compound & space group & system & method & remark & result \\
\hline
monoclinic Ba2Ag2SeS2 & C2/m & - & r2SCAN+rVV10 and r2SCAN & - & hole polaron mass 1.3 m_e \\
Na3Ni(CO3)(PO4) & P21/m & at 300 K & r2SCAN+U & - & median free path (heat carriers) 13 nm; median lifetime (heat carriers) 3.7 ps \\
monoclinic Lu(CH3ON)2(HCO2)3 & C2 & - & r2SCAN & - & rms displacement along one axis at 298 K (N) 0.167 Å; rms displacement along one axis at 298 K (H) 0.243 Å; rms displacement along one axis at 298 K (Lu) 0.091 Å; rms displacement along one axis at 298 K (C) 0.134 Å; rms displacement along one axis at 298 K (O) 0.138 Å \\
monoclinic SrAgScSe3 & P21/m & - & HSE06 + SOC & - & undoped conductivity over relaxation time (best conducting, 600 K) 1e-05 ×10¹⁸ per Ω m s; undoped conductivity over relaxation time (second, 600 K) 5.6e-06 ×10¹⁸ per Ω m s; undoped conductivity over relaxation time (third, 600 K) 1.3e-06 ×10¹⁸ per Ω m s \\
CsAuPaTe3 & Cmcm & - & r2SCAN+rVV10 & - & quadrupole coupling size (Au) 59.9 MHz; highest NQR line (Au) 30.1 MHz \\
rhombohedral LiCr3Cl8 & R-3m & - & HSE06 & - & sizes of the largest moments within atomic spheres (Cr) 3.59 μB \\
triclinic SrSiO3 & P-1 & vacancy on the Si sublattice (V_Si), site 2i at 0.38 0.66 0.71 & HSE06 & - & transition level above valence band (+1/0) 1.45 eV; transition level below conduction band (+1/0) 4.74 eV; transition level above valence band (0/-1) 1.77 eV; transition level below conduction band (0/-1) 4.42 eV \\
Sc3FeGa3Sn2 & P-62m & - & r2SCAN & The state that began with all its spins parallel has lost its moments, and lies 38 meV per spin above this order in r2SCAN, which is far less than parallel spins do in the model. So its spins don't follow the model, and none of these values can be relied on & mean field temperature 478 K \\
SiC (111)B [F-43m] deposited on ilmenite-type CaSnO3 (01-12) & - & - & r2SCAN+rVV10 with HSE06 band edges & - & valence offset (film less substrate) 2.60 eV; conduction offset (film less substrate) 0.03 eV \\
tetragonal V4Cr3Ir & P4/mmm & - & r2SCAN & - & quadrupole coupling size (Ir) 76.6 MHz; highest NQR line (Ir) 38.3 MHz \\
YV2Al4 & I4/mmm & - & r2SCAN & - & energy above hull 10 meV/atom \\
trigonal BaCoIrO6 & P312 & 193Ir Mössbauer spectrum & r2SCAN & - & quadrupole splitting (Ir) -6.17 mm/s; field gradient Vzz (Ir) -40.0 ×10²¹ V/m²; field gradient's asymmetry (Ir) 0.06 \\
cubic K2B12H12 & Fm-3 & at 300 K & r2SCAN & - & four phonon percent of heat carrying phonons scattering 28; tunnelling percent of conductivity 18 \\
monoclinic SrSn3Se4 & Pm & - & r2SCAN + SOC & The undoped crystal's own electrons and holes change the coefficient by 10 μV/K or more up to 10¹⁸ per cm³ at 900 K, and the second set's often at heavier doping and lower temperature too. Those values hang on the gap, and on giving electrons and holes the same relaxation time. r2SCAN usually makes a gap too narrow. HSE06 gives these bands a gap of 0.83 eV & undoped Seebeck coefficient (third, 300 K) -1082 μV/K \\
MgUB2O7 & Pbcm & at 300 K & r2SCAN & - & lattice thermal conductivity 3.5 W/(m K); isotopically pure lattice thermal conductivity 3.6 W/(m K); lattice thermal conductivity in 100 nm grains 2.7 W/(m K); lattice thermal diffusivity 1.7 mm²/s; heat capacity weighted anharmonic linewidth percent of frequency 2.0 \\
CsSrNpBr6 & Cc & - & r2SCAN+rVV10 & - & nearest neighbours (Np–Br) 2.89 Å; nearest neighbours (Sr–Br) 3.06 Å; nearest neighbours (Cs–Br) 3.47 Å \\
tetragonal BaCu2InS4 & I-42m & - & r2SCAN & - & magnetic moment 0.0 μB per atom \\
monoclinic Sr5Ir2Ga5 & C2/m & - & r2SCAN & - & field gradient Vzz (Ir) 14.6 ×10²¹ V/m²; field gradient's asymmetry (Ir) 0.48; quadrupole coupling size (Ir) 288 MHz; highest NQR line (Ir) 149 MHz \\
TlP5 & Pmc21 & - & r2SCAN + SOC & The undoped crystal's own electrons and holes change the coefficient by 10 μV/K or more up to 10¹⁸ per cm³ at 900 K, and the second set's often at heavier doping and lower temperature too. Those values hang on the gap, and on giving electrons and holes the same relaxation time. r2SCAN usually makes a gap too narrow. HSE06 gives these bands a gap of 1.67 eV & undoped Seebeck coefficient (600 K) -370 μV/K \\
cubic Ca3Ir3Si8 & F-43m & - & r2SCAN & - & field gradient Vzz (Ir) -5.23 ×10²¹ V/m²; field gradient's asymmetry (Ir) 0.36; quadrupole coupling size (Ir) 103 MHz; highest NQR line (Ir) 52.6 MHz \\
tetragonal SrRuIrGe2 & I-4m2 & - & r2SCAN & - & field gradient Vzz (Ru) 2.30 ×10²¹ V/m² \\
rhombohedral Sb2S3 & R-3m & - & HSE06 + SOC & - & undoped Seebeck coefficient with scattering by density of states (300 K) -906 μV/K \\
CrCoP2 & P21/m & - & r2SCAN + SOC & - & magnetic anisotropy constant 0.064 MJ/m³; magnetic anisotropy energy 0.021 meV per magnetic atom \\
monoclinic MgCoMn3O8 & Cm & - & HSE06 & - & sizes of the largest moments within atomic spheres (Mn) 2.65 μB; sizes of the largest moments within atomic spheres (Co) 2.60 μB \\
monoclinic SnV4O12 & C2 & at 300 K & r2SCAN & - & lattice thermal conductivity (a) 1.4 W/(m K); lattice thermal conductivity (b) 1.3 W/(m K); lattice thermal conductivity (c) 2.1 W/(m K) \\
CoP2O7 & P-1 & - & r2SCAN+U & - & energy above hull 123 meV/atom; density 3.29 g/cm³ \\
rhombohedral SrIrZnGa & R3m & - & r2SCAN & - & quadrupole coupling size (Ir) 424 MHz; highest NQR line (Ir) 212 MHz \\
orthorhombic Cu2GeSe3 & - & - & r2SCAN & - & rms displacement at 298 K (Se, a) 0.102 Å; rms displacement at 298 K (Se, b) 0.097 Å; rms displacement at 298 K (Se, c) 0.099 Å \\
AgPtIrO6 & P-31c & - & r2SCAN & - & field gradient's asymmetry (Ag) 0.42; field gradient Vzz (Ir) 8.22 ×10²¹ V/m²; field gradient's asymmetry (Ir) 0.14; quadrupole coupling size (Ir) 162 MHz; highest NQR line (Ir) 81.4 MHz \\
tetragonal CuHg2GaTe4 & I-42m & - & HSE06 + SOC & - & undoped conductivity over relaxation time (300 K) 0.00053 ×10¹⁸ per Ω m s; undoped conductivity over relaxation time (600 K) 0.057 ×10¹⁸ per Ω m s; undoped conductivity over relaxation time (900 K) 0.33 ×10¹⁸ per Ω m s \\
monoclinic TmMoO4F & C2/m & O on the F site (O_F) & HSE06 & 4f levels left out & transition level above valence band (+2/+1) 0.61 eV; transition level below conduction band (+2/+1) 4.60 eV; transition level above valence band (+1/0) 2.53 eV; transition level below conduction band (+1/0) 2.69 eV \\
CuCl (100) deposited on ZnGeP2 (100), coincidence cell 2 & - & - & HSE06 & this method missed its lab check & valence offset (film less substrate) 0.65 eV; conduction offset (film less substrate) 1.14 eV \\